Simulation summary

Crystal	Case	Method	Remark	SD over samples of E_f,min + Em,LR, q = +2 [eV]
O-vacancy defect in a-In-Ga-Zn-O of metal composition In:Ga:Zn = 4:2:3 (atomic)	Fermi energy at EC, chemical potential set by ½O2	DD-PBE0	a learned potential made the glass; not checked against measurements	0.19